Calculated properties

1. amorphous SiO2 with an OH coverage of 4.1 nm⁻², etch step (*O)2Si(OH)2 + HF(g) + H2O(g) → (*O)SiF(OH)2 + *OH + H2O(g) (HF breaking the Si-O back bond, with H2O as the proton's relay), initial d(Si–O) = 1.60, 1.63, 1.64, 1.64 Å at one Si site, 1.45 nm² supercell: r2SCAN+rVV10 (remark: one patch of a glass that a learned potential made; one site of one small amorphous model; the surface is metastable, as it has a lower form) new Si–F bond length in the product 1.60 Å, new O–H bond length in the product 0.96 Å
2. polar Pca2_1 Hf0.5Zr0.5O2(001) slab between the O faces of two IrO2(100) electrodes shorted together, 8 cation planes thick, ordered alloy, rutile IrO2 strained to fit the film, abrupt single-domain model, polarization counted from cubic fluorite, with 1 O added for each outermost cation at its top interface, polarized toward the top interface: PBEsol on r2SCAN+rVV10 geometries (remark: not checked against measurements; carriers spilled into the film in r2SCAN+rVV10, so barriers and fields reflect a pinned band edge, not the interface; the reference film became distorted at an interface) n-type Schottky barrier shift at the top interface with respect to the stoichiometric case 3.07 eV
3. gas-phase abstraction Rh(C2H4)2(acac) + F → Rh(CH3C(O)CHC(CH2)O)(C2H4)2 + HF, acac: acetylacetonate: ωB97X-D3(BJ) bond length r(C–H) (reactant 1, reacting bond) 1.10 Å, Mayer bond order (MBO) of the reactive C–H bond in the first reactant 0.96, Hirshfeld stockholder charge of the first reactant's rhodium atom 0.36 e, q(C) at the reaction center of reactant 1 (Hirshfeld) -0.12 e
4. asymmetric 48.9° grain boundary (1 -4 0)/(-10 -2 7) (Σ51) in fluorite PtAl2: r2SCAN + Landauer transport (remark: this method missed its lab check on pure metals' clean boundaries) RA 1.01 fΩ m², electron reflection coefficient R (mean), (1 -4 0) side incidence 48.6 %, electron reflection coefficient R (mean), (-10 -2 7) side incidence 47.5 %, Landauer conductance divided by cross-sectional area 0.4769 ×10¹⁵ S/m²
5. polar orthorhombic (Pca21) Hf0.5Zr0.5O2 with Y on 6.25% of the cation sites and P on 6.25% of the cation sites, stress-free, one quasi-random Hf14Zr14Y2P2O64 cell: LDA (remark: not checked against measurements) a-axis lattice parameter 5.231 Å, b-axis length 5.004 Å, lattice constant c 5.040 Å
6. beta-Si3N4, complex formed by Mg at the Si position and a Si-on-N antisite defect, N site surrounded by 3 Si atoms averaging 1.73 Å away, m_tot(q = 0) = 1 μB, m_tot(q = -1) = 0 μB, q = 0 not in its ground-state configuration: r2SCAN + one-dimensional multiphonon theory with HSE06 coupling (remark: it has rearranged away from the named sites; other routes probably dominate; such values missed their lab check badly, and real capture can be far faster) hole trapping cross-section at 300 K, direct multiphonon mechanism, trap charge -1 before capture 2.3e-22 cm²
7. (2×1)-reconstructed Si0.5Ge0.5(100) surface with each dimer atom terminated by one fluorine atom, etch step (*Ge)(*Si)GeF2 + HF(g) → (*Si)GeF3 + *GeH (HF breaking the Ge-Ge back bond; once the site has reacted with 1 F2), reacting Ge with initial Ge–F 1.72, 1.78 Å, Ge–Si 2.40 Å and Ge–Ge 2.43 Å, 2.43 Å bond cleaved, 1.22 nm² supercell: transition-state theory on HSE06-D3(BJ)//r2SCAN+rVV10 with a ωB97M-V cluster correction (remark: r2SCAN+rVV10 missed its lab check on barriers; one random arrangement of the alloy) log10 of the rate of passage through the TS in s⁻¹ per free site from the gas-phase reactant at 1 Torr and 25 °C -25.4, log10 of the rate of passage through the TS in s⁻¹ per free site from the gas-phase reactant at 1 Torr and 250 °C -13.4, log10 of the rate of passage through the TS in s⁻¹ per free site from the gas-phase reactant at 1 Torr and 600 °C -6.8, log10 of the rate constant in s⁻¹ for passage from the adsorbed state through the TS at 25 °C -22.9, log10 of the rate constant in s⁻¹ for passage from the adsorbed state through the TS at 250 °C -7.8, log10 of the rate constant in s⁻¹ for passage from the adsorbed state through the TS at 600 °C 0.3
8. a-In-Ga-O (cation ratio In:Ga = 3:1), O atom (neighbours In at 2.03 Å (which has 4 O), In at 2.11 Å (5 O), In at 2.13 Å (6 O); 3.08 Å from the defect) at an O vacancy (charge +2; the missing O was bonded to 2 In and 1 Ga; nearest metals Ga at 2.0 Å, In at 2.5 Å, In at 3.0 Å, In at 3.2 Å and Ga at 3.4 Å), 1 eV broadening applied, energy calibrant: measured ZnO peak: r2SCAN with a full core hole (remark: not checked against measurements; a learned potential made the glass; includes a lasting rearrangement of the glass) σ_peak (O K-edge absorption, 1st of 4 peaks) 0.74 Mb, O K-edge XAS peak cross-section (peak 2 of 4) 0.80 Mb, oxygen K-edge X-ray absorption cross section at peak 3 of 4 0.78 Mb, photoabsorption cross-section σ at O K-edge peak 4 of 4 0.37 Mb
9. Cu in Fm-3m, free-standing 1.24 nm thick (111) film, 6 atomic layers, with 9 Cl atoms/nm² adsorbed in an ordered layer on the top face: r2SCAN highest atom-resolved magnetic moment 0.00 μ_B
10. MgCp2 adsorbed on bare monoclinic HfO2(001), not dissociated, surface concentration 0.95E14 cm-2: HSE06-D3//r2SCAN+rVV10 (remark: not checked against measurements; partly dissociated, with a bond stretched by over 18%; the surface is metastable, as it has a lower form; a bond of the surface opens) adsorption energy, defined as E(adsorbate/surface) − E(surface) − E(free adsorbate) -3.21 eV
11. amorphous InGaZnO_x (In/Ga/Zn molar ratio 1/3/6), Ga atom (bonded to 4 O; 3.26 Å from the defect) at an O vacancy (charge +2; the missing O was bonded to 2 Ga and 1 Zn; nearest metals Ga at 1.6 Å, Ga at 2.0 Å, Zn at 2.4 Å, Ga at 3.3 Å and Zn at 3.3 Å): LAK on r2SCAN geometries (remark: such values missed their lab check; a learned potential made the glass; includes a lasting rearrangement of the glass; the sign means little, as η is near 1) gallium-71 quadrupolar coupling C_Q 15.7 MHz
12. a-In-Ga-O (cation ratio In:Ga = 2:1), O atom (bonded to 2 In and 2 Ga; 3.51 Å from the defect) at an O vacancy holding two H (charge +2; as one H on metal and a hydroxyl; the missing O was bonded to 1 In and 2 Ga; nearest metals Ga at 1.8 Å, Ga at 2.0 Å, In at 2.6 Å, In at 3.3 Å and In at 3.3 Å): LAK on r2SCAN geometries (remark: such values missed their lab check; a learned potential made the glass; includes a lasting rearrangement of the glass) nuclear quadrupole coupling constant C_Q of ¹⁷O 2.09 MHz
13. Al7 B1 N8 in Cm, interstitial W atom, atomically ordered alloy: DD-RSH-CAM (remark: a lower state may be missing; this method missed its lab check on levels) zero-phonon transition energy for electron capture by the q = +1 defect 3.02 eV, Franck-Condon shift d_FC for capture of an electron by a center of charge +1 0.79 eV, average vibrational quantum for electron capture by a centre of charge +1 103 meV, HR factor S, lower limit (e⁻ capture, charge state +1) 7.7, classical activation energy for non-radiative electron capture by a centre of charge +1 1.57 eV, emission peak energy for radiative electron capture in charge state +1 2.23 eV
14. O vacancy in the vicinity of the a-SiO2/a-ZrO2 interface, d = 5.7 Å from interface 2 into a-ZrO2, local coordination 3 × Zr: HISS (remark: one site in one model; the glass itself may hold the carrier; the same calculation in HSE06 missed its lab check) trap energy E_T − E_V for the 0/-1 transition, with respect to the a-ZrO2 valence band 5.34 eV, trap energy E_T − E_V for the -1/-2 transition, with respect to the a-ZrO2 valence band 5.50 eV
15. a 5-layer stack of WSe2 in AbA BcB CaC AcA CaC stacking, sites lettered from the bottom, anions in capitals: rev-vdW-DF2 (remark: not checked against measurements; sensitive to the choice of valence shells) binding energy per interface between layers 22.80 meV/Å^2
16. rutile SnO2 in P42/mnm, complex formed by N at the O position and Zn at the Sn position, charge -2, spin 1/2, about C2v symmetry, nucleus: N with 1 Zn at 2.06 Å and 2 Sn at 2.08 Å, part of the defect and with the most spin: HSE06 l = 1 component of the spin population in the atom's PAW sphere 0.587 electrons